DFT results

crystal & symmetry & system & functional & E_rel (reference: P3 ordering, 60% unlike pairs) [meV/atom] \\
\hline
CsLaPbF₆ & P31c & ordered, space group P3, 100% unlike pairs & hybrid DFT (HSE06) & 11.00 \\